With r2SCAN+rVV10 shifted to the HSE06 gap, we obtain for RbAuNpS3 (space group Cmcm) a refractive index n (λ → ∞) of 2.51, an ion-clamped dielectric constant of 6.28, a real refractive index (589 nm) of 2.95, a Δn(λ → ∞) of 0.421, a Δn at 589 nm of 0.918 and a direct absorption edge (α = 1 μm⁻¹) of 2.03 eV. With r2SCAN+U shifted to the HSE06 gap, we obtain for BaNiF6 (barium hexafluoronickelate(IV)) (space group R-3m) a refractive index n (λ → ∞) of 1.72, an ion-clamped dielectric constant of 2.95, a real refractive index (589 nm) of 1.76, a Δn(λ → ∞) of 0.016, a Δn at 589 nm of 0.020 and a νd of 22. Calculations on Cs3Tl3CuBr8 (space group C2/m) with r2SCAN+rVV10 shifted to the HSE06 gap yield a refractive index n (λ → ∞) of 1.83, an ion-clamped dielectric constant of 3.36, a real refractive index (589 nm) of 1.90, a Δn(λ → ∞) of 0.094, a Δn at 589 nm of 0.136 and a direct absorption edge (α = 1 μm⁻¹) of 2.07 eV. Calculations on Ba2Ca3Bi4 (space group P21/c) with r2SCAN shifted to the HSE06 gap + SOC yield a refractive index n (λ → ∞) of 3.89, an ion-clamped dielectric constant of 15.1, a real refractive index (589 nm) of 3.17, a Δn(λ → ∞) of 0.789, a Δn at 589 nm of 0.715 and a direct absorption edge (α = 1 μm⁻¹) of 0.59 eV. With r2SCAN+rVV10 shifted to the HSE06 gap, we obtain for SrCaAg2Sb2 (space group P-3m1) a refractive index n (λ → ∞) of 3.55, an ion-clamped dielectric constant of 12.6, a real refractive index (589 nm) of 4.67, a Δn(λ → ∞) of 0.411, a Δn at 589 nm of 0.113 and a direct absorption edge (α = 1 μm⁻¹) of 1.09 eV. Calculations on BiAuS2 (space group P1) with r2SCAN+rVV10 shifted to the HSE06 gap yield a refractive index n (λ → ∞) of 3.28, an ion-clamped dielectric constant of 10.8, a real refractive index (589 nm) of 4.06, a Δn(λ → ∞) of 0.102, a Δn at 589 nm of 0.200 and a direct absorption edge (α = 1 μm⁻¹) of 1.48 eV. With r2SCAN shifted to the HSE06 gap + SOC, we obtain for Ba5Bi3F (space group I4/mcm) a refractive index n (λ → ∞) of 3.39, an ion-clamped dielectric constant of 11.5, a real refractive index (589 nm) of 3.37, a Δn(λ → ∞) of 0.194, a Δn at 589 nm of 0.154 and a direct absorption edge (α = 1 μm⁻¹) of 0.69 eV. Calculations on La3PuO8 (space group Cmcm) with r2SCAN shifted to the HSE06 gap yield a refractive index n (λ → ∞) of 2.24, an ion-clamped dielectric constant of 5.01, a real refractive index (589 nm) of 2.34, a Δn(λ → ∞) of 0.019, a Δn at 589 nm of 0.028 and a νd of 14. With r2SCAN+rVV10 shifted to the HSE06 gap, we obtain for C6H6N9Na3O3 (sodium tricyanomelaminate trihydrate) (space group P-62c) a refractive index n (λ → ∞) of 1.74, an ion-clamped dielectric constant of 3.01, a real refractive index (589 nm) of 1.78, a Δn(λ → ∞) of 0.401, a Δn at 589 nm of 0.444 and a νd of 24. Calculations on Na2BeGeCl6 (space group R3) with r2SCAN+rVV10 shifted to the HSE06 gap yield a refractive index n (λ → ∞) of 1.74, an ion-clamped dielectric constant of 3.04, a real refractive index (589 nm) of 1.78, a Δn(λ → ∞) of 0.060, a Δn at 589 nm of 0.065 and a νd of 30. With r2SCAN shifted to the HSE06 gap, we obtain for CsPrP4O12 (space group P21) a refractive index n (λ → ∞) of 1.56, an ion-clamped dielectric constant of 2.44, a real refractive index (589 nm) of 1.57, a Δn(λ → ∞) of 0.009, a Δn at 589 nm of 0.009 and a νd of 75. Calculations on C2H7FeO8P (space group P21/c) with r2SCAN+U+rVV10 shifted to the HSE06 gap yield a refractive index n (λ → ∞) of 1.67, an ion-clamped dielectric constant of 2.78, a real refractive index (589 nm) of 1.69, a Δn(λ → ∞) of 0.137, a Δn at 589 nm of 0.143 and a νd of 54.